First-principles data

When tetragonal HfCu₂Si₂ [I4/mmm] is calculated with r²SCAN, the theoretical density is 8.57 g/cm3, the ΔE vs. competing phases is 16 meV atom⁻¹, the E_coh per atom is 5.09 eV atom⁻¹ and the DOS(E_F) is 0.21 per eV per atom.

When tetragonal manganese(II) sulfate (MnSO₄) [I-42m] is calculated with r2SCAN+U, the theoretical density is 3.75 g/cm3 and the ΔE vs. competing phases is 55 meV atom⁻¹. When MnSO4 (α, Cmcm) is measured, the density is 3.47 g/cm³ (X-ray density, from lattice constants).

When Cs2Sc5SbS10 [Pm] is calculated with r2SCAN+rVV10, the theoretical density is 3.55 g/cm3, the ΔE vs. competing phases is 17 meV atom⁻¹ and the E_coh per atom is 5.02 eV atom⁻¹.

When tetragonal LiAg₂VO₄ [I-4] is calculated with r²SCAN, the theoretical density is 5.34 g/cm3, the ΔE vs. competing phases is 10 meV atom⁻¹ and the E_coh per atom is 4.60 eV atom⁻¹.

We ran r2SCAN+D4 on monoclinic ordered NbI₃.₅Cl₀.₅ [Cc] and found that its theoretical density is 5.06 g/cm3.

When triclinic NaFe₂F₆ [P1] is calculated with r2SCAN+U, the theoretical density is 3.25 g/cm3 and the ΔE vs. competing phases is 53 meV atom⁻¹.

We ran r²SCAN on SrPd2B2C [I4/mmm] and found that its theoretical density is 6.89 g/cm3, its ΔE vs. competing phases is 43 meV atom⁻¹, its E_coh per atom is 5.43 eV atom⁻¹ and its DOS(E_F) is 0.25 per eV per atom.

We ran r²SCAN on tetragonal TiCrBe₂ [P4/mmm] (without spin polarization) and found that its theoretical density is 4.43 g/cm3, its E_coh per atom is 3.88 eV atom⁻¹ and its DOS(E_F) is 0.47 per eV per atom.

When monoclinic Nb₉Se [P2₁/m] is calculated with r2SCAN+rVV10, the theoretical density is 8.53 g/cm3, the ΔE vs. competing phases is 22 meV atom⁻¹, the E_coh per atom is 6.53 eV atom⁻¹ and the DOS(E_F) is 0.88 per eV per atom.

When Ir2Sn [Pnma] is calculated with PBE, the theoretical density is 16.94 g/cm3, the ΔE vs. competing phases is 192 meV atom⁻¹, the E_coh per atom is 5.89 eV atom⁻¹ and the DOS(E_F) is 0.54 per eV per atom.

We ran PBEsol on monoclinic Rb₃(OH)₃·2H₂O [Pm] and found that its theoretical density is 2.80 g/cm3.

We ran r²SCAN on hexagonal WReC [P6₃/mmc] and found that its theoretical density is 17.53 g/cm3, its ΔE vs. competing phases is 281 meV atom⁻¹, its E_coh per atom is 7.55 eV atom⁻¹ and its DOS(E_F) is 0.42 per eV per atom.